DFT results

Within r2SCAN+rVV10, Ti-doped antipolar orthorhombic Pbca Hf0.5Zr0.5O2 with 6.25% of the cation sites occupied by Ti (epitaxially strained to the (001) plane of the polar phase at 0% biaxial strain, in its own lowest-energy orientation, single Hf15Zr15Ti2O64 SQS) is found to have a Bader charge of Ti (average) of 2.36 e, a Bader charge of Hf (average) of 2.73 e, a Bader charge of Zr (average) of 2.69 e and a Bader charge of O (average) of -1.34 e.
Within r2SCAN+rVV10, polar orthorhombic ZrO2 (space group 29) with a cation-site Ti fraction of 6.25% ((001) film, in-plane biaxial strain +3%, a single quasi-random Zr30Ti2O64 configuration) is found to have a Bader charge of Ti (average) of 2.35 e, a Bader charge of Zr (average) of 2.69 e and a Bader charge of O (average) of -1.34 e.
Within r2SCAN+rVV10, t-phase HfO2 (space group P42/nmc) with 6.25 cation% Ti (epitaxially strained to the (111) plane of the polar phase at 0% biaxial strain, in its own lowest-energy orientation, single Hf30Ti2O64 SQS) is found to have a Bader charge of Ti (average) of 2.34 e, a Bader charge of Hf (average) of 2.74 e and a Bader charge of O (average) of -1.36 e.